ωB97M-V/SMD//B3LYP-D4 with no outer waters predicts that [Cd(C6H4N3)(H2O)5]⁺ in aqueous solution (octahedral, singlet, ligand bound by 1 ring N; ligand, in any protonation state: benzotriazole) has an ε_HOMO of -8.557 eV, a LUMO level (possibly a diffuse orbital) of 0.382 eV, an implicit solvation energy of -393.0 kJ mol⁻¹ and a total dipole moment (COM origin) of 21.16 D.
ωB97M-V/SMD//B3LYP-D4 with no outer waters gives C2H6O7P2²⁻ in water (singlet, protonated at alcohol O and phosphoryl O ×2; ligand, in any protonation state: 1-hydroxyethane-1,1-diphosphonate) an ε_HOMO of -9.209 eV, a LUMO level (possibly a diffuse orbital) of 0.970 eV, an implicit solvation energy of -886.7 kJ mol⁻¹ and a total dipole moment (COM origin) of 12.96 D.
ωB97M-V/SMD//B3LYP-D4 with no outer waters predicts that [Bi(C4H4O6)(H2O)5]⁺ in aqueous solution (distorted pentagonal bipyramidal, singlet, ligand bound by 1 alcohol O and 1 carboxyl O, protonated at alcohol O and carboxyl O; ligand, in any protonation state: L-tartrate) has an ε_HOMO of -9.841 eV, a LUMO level (possibly a diffuse orbital) of 0.574 eV, an implicit solvation energy of -422.1 kJ mol⁻¹ and a total dipole moment (COM origin) of 14.65 D.
ωB97M-V/SMD//B3LYP-D4 with no outer waters predicts that the [Ru(CH4N2O)(H2O)5]³⁺ complex in water (octahedral, doublet, ligand bound by 1 carbonyl O; ligand, in any protonation state: urea) has an ε_HOMO of -10.421 eV, a LUMO level (possibly a diffuse orbital) of -1.691 eV, an implicit solvation energy of -1822.9 kJ mol⁻¹ and a total dipole moment (COM origin) of 5.93 D.
ωB97M-V/SMD//B3LYP-D4 with no outer waters gives aqueous [Te(C3H2O4)(OH)5]⁻ (octahedral, singlet, ligand bound by 1 carboxyl O; ligand, in any protonation state: malonate) an ε_HOMO of -9.853 eV, a LUMO level (possibly a diffuse orbital) of -0.581 eV, an implicit solvation energy of -302.6 kJ mol⁻¹ and a total dipole moment (COM origin) of 17.71 D.
ωB97M-V/SMD//B3LYP-D4 with no outer waters gives aqueous [Zr(C6H6O7)(H2O)5]²⁺ (square antiprismatic, singlet, ligand bound by 1 alcohol O and 2 carboxyl O, protonated at carboxyl O ×2; ligand, in any protonation state: citrate) an ε_HOMO of -10.057 eV, a LUMO level (possibly a diffuse orbital) of 0.343 eV, an implicit solvation energy of -927.6 kJ mol⁻¹ and a total dipole moment (COM origin) of 23.34 D.
ωB97M-V/SMD//B3LYP-D4 with no outer waters gives aqueous [CrO3F2]²⁻ (trigonal bipyramidal, singlet) an ε_HOMO of -10.060 eV, a LUMO level (possibly a diffuse orbital) of -0.353 eV, an implicit solvation energy of -907.8 kJ mol⁻¹ and a total dipole moment (COM origin) of 0.03 D.
ωB97M-V/SMD//B3LYP-D4 with no outer waters gives aqueous [Co(C6H6O7)(H2O)3] (octahedral, quartet, ligand bound by 1 alcohol OH and 2 carboxyl O, protonated at carboxyl O and coordinated alcohol O; ligand, in any protonation state: citrate) an ε_HOMO of -9.608 eV, a LUMO level (possibly a diffuse orbital) of 0.565 eV, an implicit solvation energy of -287.9 kJ mol⁻¹ and an electric dipole moment (μ) of 21.18 D.